At the r²SCAN level, a suspended 0.76 nm diameter [2-1-10]-oriented nanowire of Pt2Al3 (#164) (modeled as a periodic Al7Pt5 cell of 12 atoms) shows a mean bond-length relaxation (d_relaxed − d_ideal)/d_ideal from the ideal cut of -1.6 % and a maximum internuclear distance across the wire of 7.2 Å.
At the r²SCAN level, a suspended 1.16 nm diameter [2-1-10]-oriented nanowire of Cu2Al3 (#164) (modeled as a periodic Al18Cu12 cell of 30 atoms) (remark: magnetic here, unlike the bulk, perhaps spuriously) shows a mean bond-length relaxation (d_relaxed − d_ideal)/d_ideal from the ideal cut of -0.4 % and a maximum internuclear distance across the wire of 11.0 Å.
At the r²SCAN level, a suspended 1.32 nm diameter [001]-oriented nanowire of ZrSi2 (#63) (modeled as a periodic Zr10Si20 cell of 30 atoms) shows a mean bond-length relaxation (d_relaxed − d_ideal)/d_ideal from the ideal cut of -1.1 % and a maximum internuclear distance across the wire of 12.5 Å.
At the r²SCAN level, a suspended 0.64 nm diameter [100]-oriented nanowire of PdSi (#62) (modeled as a periodic Pd6Si6 cell of 12 atoms) shows a mean bond-length relaxation (d_relaxed − d_ideal)/d_ideal from the ideal cut of -3.2 % and a maximum internuclear distance across the wire of 5.2 Å.